Relaxed structures from a DFT study of interstitial In near the interface of amorphous SiO2 on amorphous InGaZnO4 (model 2)

They can include metastable forms and reference structures, such as a clean host or a free molecule. Learned potentials proposed many of the starting structures, and made any amorphous part.

A periodic cell (Ga20In21O150Si35Zn20, charge +1), relaxed in r2SCAN:
246
Lattice="11 0 0 0 11 0 0 0 26.7144" pbc="T T T"
O 4.715 3.18 0.039
In 8.364 5.758 0.052
In 10.974 9.046 0.051
O 3.519 9.068 0.14
Zn 8.995 1.185 0.248
O 6.962 1.461 0.187
Zn 10.727 3.528 0.618
O 7.21 3.962 0.565
O 6.686 6.891 0.728
Zn 5.876 0.133 0.928
O 6.82 9.475 0.881
O 9.733 10.572 0.982
Ga 2.533 10.527 1.103
Zn 2.666 7.588 1.247
O 9.737 7.855 1.317
O 3.962 6.267 1.701
O 4.223 0.062 1.775
O 9.543 2.436 1.804
Zn 2.338 2.562 1.765
O 1.445 9.186 1.823
O 1.019 4.106 2.016
O 9.076 5.363 2.084
O 1.617 0.85 2.168
Zn 10.724 6.578 2.316
In 8.496 9.271 2.269
Zn 10.568 0.752 2.442
In 7.914 3.483 2.601
In 5.735 6.68 2.592
O 1.486 6.854 2.965
O 3.473 3.33 3.058
In 2.844 5.278 3.19
O 6.627 2.062 3.391
Ga 4.585 10.293 3.443
O 7.474 7.68 3.451
O 8.957 10.866 3.54
Ga 1.633 8.619 3.639
O 6.78 5.112 3.668
O 3.548 8.79 3.71
O 6.388 10.232 3.742
In 0.079 3.643 3.801
Ga 8.517 6.04 3.828
Zn 4.846 2.438 4.023
Zn 1.945 0.865 4.248
O 0.189 1.679 4.266
Ga 7.391 0.714 4.424
O 9.179 4.132 4.426
O 4.468 6.29 4.421
O 10.076 6.795 4.447
O 3.89 0.659 4.472
O 0.931 10.051 4.62
Zn 10.113 0.139 5.144
O 1.558 4.691 5.095
Zn 6.91 8.724 5.101
Ga 5.768 5.202 5.35
Ga 3.745 7.76 5.433
O 8.668 1.406 5.648
O 4.625 3.68 5.623
O 1.82 7.821 5.553
O 5.058 9.057 5.96
Ga 2.806 3.654 6.096
In 0.281 6.371 6.109
O 8.352 9.6 6.07
O 6.217 1.004 6.223
O 2.399 1.842 6.244
O 6.691 6.805 6.169
In 9.067 3.316 6.421
O 7.077 4.3 6.442
In 4.342 0.115 6.477
Ga 1.121 9.527 6.451
O 0.01 0.016 6.94
O 4.02 6.71 7.007
Zn 6.176 2.734 7.24
O 9.588 5.393 7.202
O 2.723 9.941 7.243
Zn 7.909 0.458 7.267
Ga 0.925 1.542 7.362
O 10.927 3.084 7.423
Ga 7.764 5.864 7.36
Zn 5.566 7.823 7.495
O 10.919 8.367 7.46
Ga 9.107 8.887 7.538
O 2.848 4.129 7.872
O 8.069 2.345 8.123
O 1.137 6.157 8.187
Ga 3.03 5.954 8.315
O 8.245 7.509 8.442
O 4.476 0.673 8.555
Zn 0.085 4.561 8.681
O 8.461 10.208 8.732
Zn 3.421 2.528 8.822
O 1.732 1.477 9.03
O 5.504 3.069 9.032
O 7.256 5.316 9.112
O 5.428 8.771 9.095
In 3.544 9.808 9.149
Ga 0.751 7.871 9.216
O 2.675 7.802 9.533
Ga 8.633 2.759 9.794
O 4.231 5.745 9.765
Ga 8.816 6.21 9.837
Ga 5.726 4.659 9.923
Zn 10 10.632 9.889
O 0.675 9.646 10.021
O 10.008 1.57 10.061
O 9.526 4.426 10.221
In 7.202 8.965 10.152
O 10.436 7.13 10.27
In 5.294 1.348 10.44
Ga 0.726 2.111 10.391
O 1.08 3.935 10.727
O 3.726 2.724 10.821
Ga 3.846 7.172 10.992
O 3.617 10.778 11.032
O 7.456 2.173 11.142
O 8.008 7.154 11.229
O 6.254 10.618 11.256
O 8.901 9.798 11.402
Ga 2.785 4.065 11.536
O 5.965 4.75 11.776
O 5.444 7.819 11.787
In 1.684 10.306 11.755
O 0.85 1.23 11.97
Zn 10.619 4.617 11.968
O 3.06 5.846 12.141
In 9.748 8.025 12.224
O 2.885 8.499 12.204
In 7.831 0.429 12.358
In 4.693 9.664 12.517
Zn 6.853 3.332 12.718
O 10.964 6.318 12.842
In 6.793 6.401 12.778
Zn 1.671 7.201 12.879
O 2.576 3.609 13.316
O 0.39 9.075 13.279
O 6.185 1.691 13.412
O 10.359 3.399 13.642
In 1.163 2.067 13.812
O 8 4.523 13.785
O 8.338 7.422 13.888
O 2.082 10.974 13.856
O 8.389 10.699 14.122
In 3.595 5.161 14.17
O 5.181 10.471 14.267
O 5.356 6.313 14.396
Si 0.991 10.002 14.516
Si 5.435 0.986 14.69
Si 9.121 3.738 14.677
O 2.368 6.682 14.967
O 4.053 1.781 15.06
In 0.018 6.452 15.148
O 10.833 10.968 15.114
O 8.443 2.421 15.32
Si 9.296 10.492 15.402
Si 8.211 7.802 15.466
O 1.589 2.706 15.667
Si 5.386 7.309 15.72
O 6.677 8.246 15.715
O 4.166 8.355 15.699
O 1.588 9.083 15.7
O 9.321 8.917 15.801
O 9.683 4.506 16.049
Si 2.654 7.929 16.027
O 6.316 1.121 16.053
Si 3.112 2.579 16.09
O 3.854 4.131 16.131
Si 7.796 1.528 16.524
O 8.356 6.61 16.541
O 8.759 0.254 16.706
O 5.202 6.273 16.955
Si 9.213 5.48 17.301
Si 4.685 4.813 17.411
O 3.113 2.013 17.585
O 2.553 7.552 17.577
O 5.903 3.86 17.782
O 7.808 2.196 17.985
O 10.406 6.13 18.182
O 0.709 0.831 18.386
O 8.288 4.738 18.357
Si 7.249 3.548 18.633
O 3.672 4.892 18.636
Si 2.001 1.806 18.742
Si 2.548 7.934 19.16
O 1.401 3.218 19.253
O 9.881 9.787 19.268
O 2.939 9.474 19.416
Si 10.837 0.091 19.561
Si 10.809 6.538 19.724
O 1.089 7.511 19.677
O 2.914 1.098 19.877
O 3.62 7.08 19.998
Si 3.807 5.493 20.147
O 7.057 3.467 20.217
O 9.89 1.159 20.353
O 0.125 5.153 20.52
O 9.682 7.446 20.464
Si 2.559 10.644 20.485
Si 9.293 9.016 20.618
O 0.963 10.586 20.623
Si 1.271 4.005 20.666
O 5.273 5.286 20.726
O 2.667 4.762 21.016
O 7.7 9.087 20.971
Si 6.377 4.335 21.41
Si 9.395 0.612 21.812
O 1.023 2.874 21.796
O 9.835 10.003 21.844
O 7.776 0.558 21.949
O 3.216 10.534 21.923
O 7.39 5.283 22.201
Si 7.242 10.027 22.247
O 5.623 3.266 22.334
O 5.651 9.901 22.338
O 10.062 1.542 22.945
Si 4.372 10.593 23.026
Si 0.489 2.277 23.197
O 8.73 7.348 23.32
O 9.652 4.974 23.392
O 4.812 1.066 23.507
Si 8.247 5.795 23.48
Si 5.184 2.612 23.711
O 7.849 9.7 23.723
O 1.388 1.218 24.058
O 3.835 3.336 24.28
O 0.507 3.49 24.25
O 0.945 6.014 24.315
O 3.802 9.823 24.312
Si 8.854 8.591 24.359
Si 10.787 4.896 24.51
O 6.371 2.833 24.803
O 10.304 9.063 24.813
O 7.535 5.548 24.881
O 3.241 7.28 24.877
O 5.584 8.358 25.444
Si 3.989 8.635 25.375
Si 2.035 6.362 25.456
Si 1.171 1.264 25.68
Si 3.4 3.516 25.816
O 8.155 8.097 25.775
O 2.683 4.943 26.028
O 10.217 4.912 26.051
O 10.75 1.844 26.195
O 2.335 2.339 26.336
O 1.488 10.797 26.279
Si 6.322 2.916 26.424
Si 6.738 8.237 26.537
O 1.279 7.164 26.637

A periodic cell (Ga20In21O150Si35Zn20, charge +1), relaxed in r2SCAN:
246
Lattice="11 0 0 0 11 0 0 0 26.7144" pbc="T T T"
In 10.968 9.037 0.023
In 8.407 5.855 0.111
O 3.475 9.044 0.105
Zn 9.011 1.179 0.235
O 6.983 1.508 0.164
Zn 10.724 3.534 0.612
O 7.213 4.013 0.586
O 6.657 6.938 0.738
Zn 5.872 0.204 0.904
O 6.761 9.51 0.887
O 9.723 10.546 0.971
Ga 2.53 10.496 1.086
Zn 2.653 7.544 1.213
O 9.704 7.795 1.246
Zn 2.361 2.528 1.723
O 3.945 6.231 1.704
O 4.227 0.03 1.754
O 9.558 2.416 1.812
O 1.44 9.153 1.815
O 1.039 4.064 2.009
O 9.095 5.344 2.095
O 1.626 0.825 2.151
In 8.466 9.234 2.224
Zn 10.714 6.596 2.335
Zn 10.57 0.705 2.428
In 7.904 3.457 2.576
In 5.714 6.658 2.596
O 3.502 3.286 3.019
O 1.487 6.823 2.966
In 2.829 5.221 3.176
O 6.635 2.005 3.362
O 7.473 7.647 3.436
Ga 4.597 10.245 3.412
O 8.97 10.786 3.533
Ga 1.686 8.584 3.627
O 6.77 5.078 3.656
O 3.591 8.727 3.69
In 0.061 3.571 3.767
Ga 8.508 6.005 3.822
O 6.392 10.181 3.757
Zn 4.852 2.381 4.002
Zn 1.951 0.816 4.229
O 0.185 1.611 4.249
Ga 7.402 0.657 4.394
O 9.163 4.084 4.387
O 4.458 6.227 4.446
O 10.073 6.785 4.405
O 3.897 0.603 4.451
O 0.973 9.993 4.629
Zn 10.123 0.072 5.138
O 1.567 4.62 5.062
Zn 6.931 8.685 5.1
Ga 5.769 5.138 5.341
Ga 3.774 7.682 5.474
O 8.656 1.321 5.626
O 4.626 3.61 5.609
O 1.872 7.766 5.558
In 0.316 6.338 6.025
O 5.06 8.991 5.97
Ga 2.803 3.569 6.081
O 6.729 6.764 6.128
O 8.339 9.565 6.118
O 6.203 0.963 6.235
O 2.406 1.751 6.25
In 9.018 3.236 6.355
O 7.069 4.256 6.445
In 4.332 0.062 6.461
Ga 1.153 9.479 6.463
O 0.015 10.948 6.936
O 9.609 5.338 7.037
O 4.076 6.626 7.099
Zn 6.148 2.691 7.235
Zn 7.889 0.394 7.271
O 10.905 3.009 7.271
Ga 7.82 5.841 7.312
O 2.744 9.877 7.28
Ga 0.911 1.486 7.365
O 10.949 8.304 7.439
Zn 5.646 7.763 7.482
Ga 9.152 8.873 7.568
O 2.833 4.027 7.858
O 8.085 2.289 8.118
O 1.148 6.086 8.135
Ga 3.02 5.827 8.343
Zn 10.951 4.538 8.432
O 8.365 7.43 8.421
O 4.476 0.617 8.548
Zn 3.379 2.405 8.843
O 8.494 10.168 8.783
O 5.385 3.07 8.994
O 5.566 8.781 9.027
O 1.645 1.515 9.055
O 7.228 5.343 9.054
In 3.661 9.689 9.144
Ga 0.764 7.776 9.183
O 2.704 7.708 9.559
Ga 8.672 2.721 9.797
Ga 5.779 4.627 9.882
Ga 8.791 6.184 9.857
O 9.615 4.409 9.989
O 4.021 5.434 9.969
O 0.595 9.518 9.989
Zn 9.995 10.638 9.963
In 5.429 1.286 10.338
O 10.043 1.57 10.266
O 10.548 6.901 10.29
In 7.223 8.96 10.251
Ga 0.778 2.156 10.539
O 1.357 3.901 10.94
O 7.352 2.136 10.978
O 3.708 2.43 10.982
O 3.631 10.631 11.021
Ga 3.679 7.135 11.151
O 8.042 7.155 11.26
O 6.274 10.583 11.324
Ga 3.234 4.214 11.412
Zn 0.106 5.286 11.403
O 8.924 9.802 11.504
O 6.042 4.795 11.675
O 5.381 7.783 11.707
In 1.655 10.13 11.674
O 1.18 1.153 11.993
O 2.848 5.864 12.246
In 7.856 0.58 12.32
O 2.845 8.435 12.302
In 9.705 8.072 12.42
In 4.665 9.604 12.588
In 6.712 6.45 12.836
O 10.919 6.434 12.941
In 2.835 1.792 13.078
Zn 6.089 3.483 13.077
O 3.974 3.643 13.189
Zn 1.547 7.397 13.36
O 0.495 9.221 13.396
O 6.219 1.647 13.515
O 9.833 3.624 13.688
O 2.545 10.775 13.752
O 8.244 7.589 13.925
O 8.779 0.573 14.045
O 7.415 4.766 14.031
In 3.349 5.317 14.324
O 5.529 10.294 14.27
In 0.57 4.487 14.442
O 5.135 6.594 14.375
Si 1.244 10.188 14.547
Si 8.699 4.052 14.738
Si 5.686 0.792 14.814
O 1.977 2.583 14.855
O 0.153 0.227 15.069
O 4.251 1.501 15.214
O 2.256 6.97 15.168
Si 9.567 10.97 15.27
Si 8.264 8.102 15.477
O 9.201 9.402 15.489
O 8.006 2.931 15.656
Si 5.351 7.367 15.812
Si 3.176 2.49 15.915
O 9.681 4.881 15.88
O 6.709 8.203 15.902
O 1.719 9.396 15.868
O 3.912 3.997 16.138
O 4.196 8.455 16.076
O 6.559 0.876 16.176
Si 2.625 8.129 16.249
O 9.158 0.728 16.637
O 8.865 7.148 16.619
Si 7.875 1.688 16.668
O 5.212 6.168 16.914
Si 9.315 5.75 17.242
O 2.661 2.021 17.333
Si 4.666 4.744 17.426
O 2.378 7.69 17.766
O 5.841 3.815 17.961
O 8.17 4.949 18.037
O 7.827 2.262 18.176
O 10.507 6.07 18.285
O 0.525 0.787 18.378
Si 7.314 3.715 18.636
O 3.582 4.895 18.591
Si 1.789 1.792 18.655
O 1.227 3.198 19.223
O 9.822 9.731 19.321
Si 2.481 7.95 19.357
Si 10.73 0.067 19.601
O 2.833 1.11 19.688
O 2.939 9.457 19.679
Si 10.785 6.51 19.839
O 1.044 7.513 19.936
Si 3.738 5.422 20.129
O 3.572 7.017 20.075
O 7.314 3.789 20.239
O 9.771 1.127 20.378
O 9.586 7.391 20.502
Si 2.505 10.763 20.527
O 0.06 5.116 20.637
Si 1.185 3.943 20.668
O 5.197 5.181 20.707
Si 9.214 8.966 20.662
O 0.905 10.678 20.667
O 2.609 4.654 20.98
O 7.618 9.054 20.994
Si 6.402 4.404 21.428
Si 9.304 0.581 21.839
O 0.96 2.779 21.769
O 9.755 9.971 21.877
O 7.685 0.54 21.953
O 3.18 10.899 21.963
Si 7.137 10.016 22.242
O 5.758 3.194 22.282
O 7.221 5.439 22.328
O 5.54 9.91 22.294
O 9.985 1.5 22.974
Si 4.34 10.681 23.044
Si 0.419 2.234 23.185
O 9.548 4.985 23.416
O 8.735 7.399 23.364
O 4.938 1.063 23.633
Si 8.186 5.873 23.551
Si 5.282 2.633 23.697
O 7.735 9.713 23.727
O 1.346 1.205 24.048
O 3.906 3.355 24.223
O 0.43 3.479 24.199
O 0.894 5.999 24.281
O 3.731 9.838 24.271
Si 8.802 8.667 24.372
Si 10.726 4.886 24.491
O 6.449 2.936 24.791
O 3.197 7.29 24.816
O 10.246 9.175 24.811
O 7.519 5.659 24.977
Si 3.942 8.643 25.328
Si 2.007 6.351 25.399
O 5.539 8.379 25.421
Si 1.174 1.259 25.669
Si 3.425 3.518 25.753
O 8.115 8.193 25.796
O 2.682 4.936 25.953
O 10.203 4.906 26.049
O 10.765 1.847 26.207
O 2.364 2.333 26.28
O 1.481 10.792 26.271
Si 6.353 2.976 26.41
Si 6.682 8.275 26.531
O 1.265 7.149 26.598
O 4.733 3.199 26.709

A periodic cell (Ga20In21O150Si35Zn20, charge +2, net moment 1 μB), relaxed in r2SCAN:
246
Lattice="11 0 0 0 11 0 0 0 26.7144" pbc="T T T"
O 4.729 3.222 -0.001
In 10.954 9.034 0.041
In 8.401 5.849 0.129
Zn 9.003 1.178 0.248
O 6.971 1.503 0.182
O 3.49 9.045 0.152
Zn 10.72 3.535 0.613
O 7.221 4 0.578
O 6.671 6.938 0.741
Zn 5.853 0.201 0.925
O 6.741 9.508 0.905
O 9.705 10.543 0.986
Ga 2.514 10.502 1.089
Zn 2.641 7.548 1.23
O 9.683 7.79 1.265
Zn 2.357 2.525 1.72
O 3.922 6.215 1.693
O 4.199 0.061 1.774
O 1.411 9.164 1.819
O 9.566 2.424 1.851
O 1.03 4.061 2.022
O 9.073 5.334 2.132
O 1.59 0.83 2.158
In 8.444 9.231 2.239
Zn 10.548 0.694 2.442
Zn 10.678 6.582 2.36
In 7.888 3.454 2.593
In 5.701 6.625 2.575
O 1.456 6.816 2.965
O 3.464 3.275 3.057
In 2.796 5.213 3.169
O 6.611 2.017 3.395
O 7.441 7.636 3.44
Ga 4.565 10.254 3.422
O 8.943 10.802 3.538
Ga 1.622 8.575 3.626
O 6.749 5.064 3.671
O 3.532 8.745 3.698
In 0.026 3.54 3.754
O 6.36 10.194 3.757
Ga 8.478 5.999 3.858
Zn 4.825 2.381 4.027
Zn 1.928 0.781 4.196
O 0.193 1.602 4.328
Ga 7.383 0.664 4.409
O 9.158 4.074 4.438
O 4.435 6.221 4.406
O 3.853 0.605 4.473
O 10.033 6.785 4.456
O 0.914 9.976 4.642
Zn 10.096 0.049 5.15
O 1.51 4.587 5.125
Zn 6.876 8.675 5.074
Ga 5.727 5.138 5.348
Ga 3.73 7.687 5.416
O 1.812 7.734 5.56
O 8.648 1.319 5.661
O 4.581 3.615 5.657
O 5.026 8.986 5.958
Ga 2.774 3.565 6.111
In 0.237 6.281 6.089
O 6.7 6.734 6.147
O 8.319 9.517 6.071
O 6.177 0.929 6.251
O 2.436 1.745 6.361
In 9.048 3.24 6.42
O 7.032 4.206 6.432
In 4.291 0.053 6.479
Ga 1.113 9.395 6.46
O 4.06 6.599 6.984
O 10.969 10.861 6.987
Zn 6.129 2.658 7.241
O 9.556 5.294 7.156
Zn 7.866 0.353 7.254
Ga 7.744 5.757 7.327
O 2.694 9.853 7.27
Ga 0.915 1.369 7.367
O 10.874 2.885 7.454
Zn 5.589 7.755 7.46
O 10.905 8.241 7.494
Ga 9.099 8.777 7.503
O 2.728 4.043 7.939
O 8.048 2.243 8.134
O 1.19 6.101 8.157
Ga 3.089 5.933 8.336
Zn 0.674 4.253 8.475
O 8.295 7.396 8.464
O 4.402 0.583 8.583
O 8.481 10.109 8.718
Zn 3.353 2.382 8.879
O 5.413 2.974 9.028
O 1.599 1.373 9.107
O 7.195 5.22 9.091
O 5.469 8.685 9.071
In 3.574 9.671 9.149
Ga 0.783 7.705 9.234
O 2.716 7.674 9.582
Zn 10.124 10.425 9.702
Ga 8.58 2.718 9.778
O 4.247 5.663 9.791
Ga 8.805 6.049 9.772
Ga 5.695 4.541 9.94
O 0.756 9.476 10.012
In 7.242 8.816 10.141
O 9.802 1.358 10.338
O 9.382 4.312 10.312
In 5.291 1.226 10.434
O 10.578 6.812 10.389
Ga 0.579 1.935 10.492
O 1.044 3.798 10.564
O 3.71 2.639 10.928
O 7.332 2.145 11.126
Ga 3.876 7.066 11.068
O 3.688 10.64 11.06
O 8.1 7.022 11.197
O 6.429 10.551 11.234
O 9.089 9.545 11.326
Ga 2.65 3.963 11.506
Zn 10.781 5.004 11.479
O 5.901 4.665 11.845
O 5.516 7.772 11.791
In 1.753 10.125 11.78
In 8.288 0.369 11.889
O 0.888 1.058 12.04
O 3.147 5.671 12.195
In 9.859 7.817 12.29
O 2.976 8.372 12.31
In 4.836 9.638 12.546
Zn 7.089 3.265 12.663
In 6.879 6.346 12.732
O 0.188 6.052 13.028
Zn 1.888 7.064 13.184
O 0.402 8.95 13.296
O 2.33 3.584 13.358
In 4.385 4.403 13.629
O 8.2 4.583 13.555
O 5.605 2.683 13.81
O 8.39 7.38 13.836
O 8.566 0.667 13.86
O 2.139 10.766 13.93
O 5.394 10.981 13.945
In 1.225 1.76 13.954
O 10.454 3.252 14.018
O 5.413 6.115 14.309
Si 0.95 9.862 14.548
Si 5.278 1.348 14.736
Si 9.133 3.927 14.707
In 0.883 4.768 14.673
O 10.878 0.04 14.987
Si 9.227 10.943 15.118
O 3.733 1.664 15.219
O 1.991 6.467 15.192
Si 8.123 8.006 15.307
O 8.947 9.373 15.304
O 3.926 8.117 15.402
Si 5.255 7.195 15.536
O 6.513 8.202 15.452
O 8.181 3.045 15.636
O 1.527 2.989 15.731
O 9.902 5.003 15.797
O 1.398 8.961 15.794
O 6.225 1.38 16.063
Si 2.465 7.772 16.069
Si 3.045 2.71 16.235
O 3.944 4.104 16.153
O 8.775 0.647 16.483
O 8.576 7.08 16.54
Si 7.687 1.827 16.589
O 5.176 6.33 16.892
Si 9.346 5.815 17.169
Si 4.683 4.89 17.427
O 2.636 7.625 17.643
O 2.982 2.095 17.686
O 5.928 4.043 17.923
O 8.38 4.868 18.01
O 7.736 2.297 18.125
O 10.53 6.305 18.138
O 0.632 0.885 18.415
Si 7.358 3.78 18.634
O 3.616 4.989 18.61
Si 1.882 1.873 18.844
Si 2.587 8.021 19.224
O 1.271 3.295 19.286
O 9.78 9.861 19.258
O 2.99 9.558 19.485
Si 10.772 0.124 19.587
Si 10.833 6.667 19.723
O 1.109 7.643 19.729
O 2.798 1.185 19.98
O 3.623 7.128 20.063
O 7.333 3.857 20.228
Si 3.771 5.531 20.152
O 9.867 1.216 20.387
O 9.649 7.52 20.427
O 0.089 5.275 20.518
Si 2.507 10.697 20.547
Si 9.221 9.074 20.616
O 0.909 10.562 20.607
Si 1.195 4.094 20.698
O 5.23 5.267 20.71
O 2.621 4.803 21.009
O 7.634 9.12 20.976
Si 6.425 4.472 21.432
Si 9.332 0.662 21.828
O 0.924 2.971 21.826
O 9.773 10.052 21.84
O 7.711 0.605 21.923
O 3.136 10.608 21.999
Si 7.174 10.077 22.241
O 5.767 3.275 22.283
O 7.264 5.496 22.315
O 5.583 9.937 22.324
O 9.994 1.577 22.974
Si 4.343 10.66 23.053
Si 0.418 2.323 23.216
O 9.57 5.023 23.432
O 8.749 7.442 23.369
O 4.844 1.129 23.487
Si 8.209 5.916 23.56
Si 5.255 2.669 23.67
O 7.791 9.78 23.718
O 1.349 1.263 24.041
O 3.899 3.403 24.227
O 0.427 3.516 24.286
O 0.895 6.039 24.289
Si 8.82 8.708 24.381
O 3.808 9.916 24.371
Si 10.73 4.935 24.528
O 6.422 2.893 24.786
O 3.185 7.345 24.815
O 10.267 9.202 24.823
O 7.532 5.683 24.977
Si 2.011 6.391 25.405
O 5.544 8.353 25.437
Si 3.957 8.665 25.369
Si 1.177 1.283 25.669
Si 3.423 3.555 25.759
O 8.121 8.239 25.799
O 2.686 4.977 25.958
O 10.208 4.949 26.086
O 10.761 1.846 26.226
O 2.357 2.368 26.29
O 1.498 10.815 26.262
Si 6.344 2.968 26.408
Si 6.691 8.281 26.54
O 1.261 7.176 26.606

A periodic cell (Ga20In21O150Si35Zn20, charge +3), relaxed in r2SCAN:
246
Lattice="11 0 0 0 11 0 0 0 26.7144" pbc="T T T"
In 8.409 5.846 0.103
In 0 9.018 0.055
Zn 9.031 1.157 0.195
O 7 1.496 0.159
O 3.529 9.063 0.165
O 7.243 3.993 0.544
Zn 10.733 3.536 0.552
O 6.691 6.938 0.755
Zn 5.875 0.217 0.932
O 6.734 9.505 0.941
O 9.721 10.531 0.966
Ga 2.535 10.526 1.07
Zn 2.68 7.568 1.23
O 9.72 7.771 1.268
Zn 2.36 2.537 1.672
O 3.926 6.213 1.705
O 4.214 0.072 1.775
O 9.591 2.428 1.83
O 1.435 9.179 1.805
O 1.027 4.082 1.979
O 1.593 0.844 2.139
O 9.071 5.317 2.106
In 8.463 9.181 2.211
Zn 10.696 6.522 2.322
Zn 10.552 0.671 2.4
In 7.869 3.427 2.539
In 5.696 6.633 2.578
O 1.444 6.813 2.972
O 3.432 3.261 3.055
In 2.776 5.203 3.15
O 6.582 1.969 3.309
Ga 4.529 10.229 3.409
O 7.431 7.617 3.456
O 8.915 10.747 3.507
O 6.723 5.04 3.635
Ga 1.592 8.572 3.603
In 10.969 3.493 3.651
O 3.497 8.724 3.72
Ga 8.464 5.97 3.815
O 6.309 10.143 3.798
Zn 4.806 2.338 3.977
Zn 1.881 0.766 4.187
Ga 7.356 0.616 4.318
O 0.134 1.573 4.288
O 3.807 0.587 4.445
O 9.119 4.032 4.383
O 4.395 6.198 4.436
O 9.999 6.76 4.443
O 0.886 9.948 4.634
Zn 10.057 0.018 5.113
O 1.468 4.55 5.064
Zn 6.844 8.641 5.108
Ga 5.712 5.098 5.301
Ga 3.669 7.658 5.434
O 8.566 1.256 5.598
O 4.561 3.57 5.624
O 1.742 7.703 5.583
Ga 2.717 3.491 6.027
In 0.237 6.211 6.011
O 4.969 8.945 5.994
O 8.251 9.518 6.149
O 6.079 0.937 6.224
O 6.622 6.711 6.151
O 2.339 1.684 6.335
In 8.982 3.147 6.334
In 4.23 0.017 6.436
O 7.042 4.206 6.387
Ga 1.056 9.367 6.465
O 10.882 10.823 6.939
Zn 6.038 2.684 7.146
O 9.586 5.192 7.062
O 3.877 6.628 7.061
Zn 7.735 0.31 7.193
Ga 7.779 5.769 7.257
O 2.63 9.862 7.262
Ga 0.81 1.336 7.382
O 10.768 2.832 7.449
Zn 5.496 7.668 7.471
O 10.896 8.254 7.582
Ga 9.1 8.833 7.577
O 2.672 3.957 7.822
O 7.945 2.173 8.084
Ga 2.897 5.729 8.265
O 1.029 5.998 8.325
O 8.441 7.288 8.33
Zn 10.905 4.395 8.533
O 4.363 0.588 8.552
Zn 3.189 2.336 8.755
O 8.262 10.064 8.798
O 5.321 3.127 8.904
O 7.069 5.359 9.011
O 1.547 1.211 9.096
O 5.29 8.615 9.067
In 3.496 9.709 9.126
Ga 0.526 7.601 9.315
Ga 8.538 2.618 9.724
Ga 5.558 4.701 9.794
O 3.994 5.729 9.802
Ga 8.647 6.113 9.799
O 2.356 7.935 9.797
O 9.366 4.319 10.031
Zn 9.613 10.655 10.056
In 5.28 1.415 10.241
In 6.906 9.084 10.199
O 9.892 1.505 10.273
O 10.901 9.204 10.356
Ga 0.671 1.883 10.544
O 10.398 6.657 10.626
O 3.591 2.564 10.736
O 0.975 3.698 10.879
O 7.224 2.025 10.977
O 7.83 7.288 11.021
Ga 3.561 7.115 11.094
O 3.304 10.477 11.062
O 5.864 10.649 11.277
Ga 2.705 3.895 11.545
In 1.432 9.875 11.586
O 8.482 9.888 11.638
O 5.961 4.816 11.667
Zn 10.449 4.644 11.768
O 5.159 7.92 11.832
In 9.614 8.144 12.02
O 0.911 0.879 12.062
O 3.046 5.628 12.233
Zn 6.939 3.394 12.406
In 7.364 0.399 12.51
O 2.632 8.201 12.477
In 6.592 6.602 12.556
In 4.327 9.702 12.722
O 8.819 3.489 12.848
Zn 1.502 6.83 13.116
O 0.212 8.965 13.232
O 2.845 3.292 13.309
O 0.176 5.557 13.343
O 6.253 1.992 13.592
O 8.354 7.277 13.627
In 1.691 1.593 13.843
O 9.017 0.867 13.925
O 2.351 10.511 13.923
Si 9.291 2.57 14.075
In 3.816 4.9 14.125
O 5.676 10.599 14.093
O 10.879 2.719 14.171
O 5.536 6.047 14.338
Si 1.08 9.633 14.459
Si 5.639 1.075 14.804
O 8.897 9.39 14.997
In 0.64 4.503 15.1
O 0.136 10.782 15.142
O 4.115 1.484 15.233
Si 8.323 7.876 15.154
Si 9.519 10.846 15.193
O 2.371 6.036 15.283
O 8.496 2.902 15.447
O 4.11 7.972 15.455
O 1.484 8.473 15.482
O 1.899 2.805 15.642
Si 5.471 7.096 15.625
O 6.756 8.03 15.567
Si 2.646 7.499 16.041
O 6.56 1.254 16.131
Si 3.352 2.511 16.244
O 4.235 3.931 16.158
O 9.091 6.973 16.212
O 9.052 0.563 16.535
Si 8.022 1.824 16.593
O 10.569 4.823 16.706
O 5.366 6.177 16.929
Si 9.592 5.892 17.356
Si 4.885 4.739 17.482
O 2.662 7.582 17.622
O 3.188 1.965 17.709
O 8.157 2.456 18.048
O 6.083 3.852 17.998
O 8.318 5.142 18.02
O 0.775 0.877 18.462
O 10.336 6.746 18.485
Si 7.579 3.853 18.643
O 3.743 4.896 18.574
Si 2.05 1.842 18.873
Si 2.737 7.999 19.212
O 1.484 3.29 19.288
O 3.106 9.549 19.44
O 9.906 9.857 19.391
Si 10.898 0.139 19.646
O 3.869 7.112 19.922
O 1.34 7.606 19.875
O 2.943 1.154 20.027
Si 10.964 6.78 19.973
Si 3.932 5.515 20.092
O 7.548 3.834 20.244
O 9.989 1.265 20.398
O 0.217 5.271 20.53
O 5.404 5.214 20.588
O 1.035 10.552 20.645
Si 2.631 10.654 20.552
Si 1.353 4.119 20.686
Si 9.407 9.153 20.822
O 9.976 7.649 20.902
O 2.767 4.867 20.986
O 7.806 9.168 21.1
Si 6.569 4.459 21.397
O 1.088 3.011 21.827
O 7.788 0.685 21.947
Si 9.408 0.793 21.856
O 9.905 10.218 21.982
O 3.249 10.491 21.998
O 5.858 3.296 22.252
O 7.335 5.528 22.291
Si 7.289 10.151 22.314
O 5.705 9.955 22.383
O 10.03 1.778 22.962
Si 4.431 10.664 23.062
Si 0.502 2.413 23.206
O 4.865 1.169 23.417
O 9.621 5.097 23.429
O 8.716 7.504 23.416
Si 5.304 2.695 23.626
Si 8.239 5.958 23.559
O 7.886 9.895 23.809
O 1.379 1.3 24.017
O 3.952 3.434 24.191
O 0.522 3.598 24.285
O 0.933 6.113 24.284
Si 8.854 8.749 24.436
O 3.897 9.984 24.418
Si 10.781 4.998 24.519
O 6.464 2.886 24.756
O 3.215 7.4 24.804
O 10.326 9.18 24.853
O 7.543 5.684 24.962
Si 2.061 6.427 25.395
O 5.579 8.351 25.445
Si 4 8.7 25.377
Si 1.208 1.3 25.64
Si 3.461 3.576 25.72
O 8.152 8.268 25.85
O 2.745 5.008 25.924
O 10.241 4.989 26.074
O 10.78 1.853 26.188
O 1.537 10.839 26.241
O 2.379 2.4 26.262
Si 6.37 2.958 26.372
O 1.31 7.177 26.619
Si 6.707 8.286 26.561
O 4.758 3.217 26.681
